Calculated properties

According to r2SCAN+rVV10, ScCa₄Se₅ (I4/mmm, #139) has a visible transmittance T_vis at a film thickness of 10 nm of 91 %, a width of the photon-energy range with hyperbolic dispersion of 0.43 eV and a mean imaginary dielectric constant ε₂ due to interband transitions at wavelengths of 800 to 2500 nm of 3.9.

According to r²SCAN, Gd2MgPtO6 (P21/c) has a dNN(Pt–O) of 2.02 angstrom, a dNN(Mg–O) of 2.04 angstrom and a dNN(Gd–O) of 2.28 angstrom.

At the r²SCAN level, Ir₂TaTiLa (I4̄m2, #119) shows a DOS(EF) (with SOC) of 0.59 per eV per atom and a cohesive energy including spin-orbit coupling of 6.56 eV per atom.

According to r2SCAN+rVV10, InKFr₂Cl₆ (Fm3̄m, #225) has an EFG Vzz (Fr) of 0.00 ×10²¹ V/m², an EFG Vzz (K) of 0.00 ×10²¹ V/m², an EFG Vzz (In) of 0.00 ×10²¹ V/m², an EFG Vzz (Cl) of 10.4 ×10²¹ V/m², an EFG asymmetry (Cl) of 0.00 and an absolute value of eQV_zz/h at the chlorine nucleus of 20.6 MHz.

At the r²SCAN level, Au₅MgBaSi₂ (P4/mmm, #123) shows an interband contribution to ε2 at 3 eV of 8.6 and an interband contribution to ε2 at 5 eV of 4.9.

At the r²SCAN level, Hf₄CN₂ (C2/m, #12) shows a stiffness matrix element C46 of -8.2 GPa.

At the r²SCAN level, Tl₃Ho (Pm3̄m, #221) shows an interband contribution to ε2 at 0.5 eV of 144, an interband contribution to ε2 at 0.75 eV of 53, an interband contribution to ε2 at 1 eV of 42, an interband contribution to ε2 at 1.25 eV of 35, an interband contribution to ε2 at 1.5 eV of 27 and an interband contribution to ε2 at 2 eV of 16.

At the r2SCAN+rVV10 level, PdK₂TeS (Imm2, #44) shows a heat of formation of -0.97 eV per atom.

According to r²SCAN, Pr3Os4Ge13 (Pm-3n) has a mean atomic volume of 19.2 Å3/atom.

At the r2SCAN+rVV10 level, CdKRbBr₄ (P2₁/m, #11) shows an absolute value of eQV_zz/h at the potassium nucleus of 1.24 MHz, a frequency of the uppermost K NQR line of 0.695 MHz, an EFG Vzz (Cd) of 2.88 ×10²¹ V/m² and an EFG asymmetry (Cd) of 0.32.

At the r²SCAN level, Zn₁₁RuHf (C2/m, #12) shows a Hf 5d electron count per atom (filled states) of 3.7, a Hf 5d-band center vs. EF (occupied states) of -2.10 eV, a Ru 4d electron count per atom (filled states) of 8.0, a Ru 4d-band center vs. EF (occupied states) of -2.22 eV, a Zn 3d electron count per atom (filled states) of 10 and a Zn 3d-band center vs. EF (occupied states) of -7.70 eV.

According to r²SCAN, MoSr₃O₆ (C2/m, #12) has a stiffness matrix element C11 of 203 GPa, a stiffness matrix element C12 of 48.5 GPa, a stiffness matrix element C13 of 82.3 GPa, a stiffness matrix element C22 of 177 GPa, a stiffness matrix element C23 of 98.9 GPa and a stiffness matrix element C33 of 190 GPa.